Simulation summary

- AuMnC2O6 (R-3): r2SCAN net magnetization 0.40 μB/atom
- intermetallic Fe2PdNi (Pmm2): LDA net magnetization 1.54 μB/atom
- indium iron oxide (InFeO3) (R-3c): LDA net magnetization 0.41 μB/atom
- zinc chromium oxide (ZnCr2O4) (I4_1/amd), (001)-plane biaxial strain: +2.25%: TASK net magnetization 0.00 μB/atom
- Ag2CoGe2O6 (Fdd2): PBE+U net magnetization 0.27 μB/atom
- PbFe2OS2 (Pmmn), on the lattice of BaFe2OS2: SCAN net magnetization 1.33 μB/atom
- GdCo2Si2 (I4/mmm), +2.4% uniaxial strain along [001]: PBE net magnetization 1.42 μB/atom
- MnFe2Ni9 (P4/mmm): WC net magnetization 1.21 μB/atom
- FeCoSn2 (P6/mmm), +1.2% biaxial strain in the (0001) plane: PBEsol net magnetization 0.45 μB/atom
- FeWS3Se (P3m1): r2SCAN net magnetization 0.32 μB/atom
- H2CoO2 (P-3m1), under biaxial strain of -1.5% in the (0001) plane, other dimensions fixed: LDA+U net magnetization 0.60 μB/atom
- intermetallic Fe2CoPt (R3m): WC net magnetization 1.86 μB/atom
- Heusler TiCo2Sn: vdW-DF-C09 (remark: doubtful: the smearing may have much effect on the result) net magnetization 0.42 μB/atom [observed: saturation moment per atom = 0.5 μB (low temperature compared to Tc, SQUID magnetometry)]
- rubidium lithium osmium oxide (Rb2LiOs2O6) (R-3): PBE net magnetization 0.09 μB/atom
- Sr2FeF6 (Cmce): r2SCAN net magnetization 0.45 μB/atom
- iron cobalt boride (FeCoB2) (Pmn2_1), (010)-plane biaxial strain: -1.5%: revPBE net magnetization 0.30 μB/atom